Calculated properties

Crystal & Symmetry & Case & Functional & Remark & Substitutional energy [eV] \\
\hline
A15 Cr$_{3}$Si & - & substitutional Pt impurity at the Si site (Pt$_{\mathrm{Si}}$), 1 out of 8 & PET-OMat-S (machine-learned potential) & - & 1.39 \\
orthorhombic CuBSSe & #24 & substitutional Al impurity at the B site (Al$_{\mathrm{B}}$), 1 out of 10 & LDA & doubtful: it includes the strain energy of another functional's geometry & -1.40 \\